Simulation summary

MgHfRhCu (F-43m); DFT (r2SCAN); L* 66; CIELAB a* 5; b* -8; C*_ab 10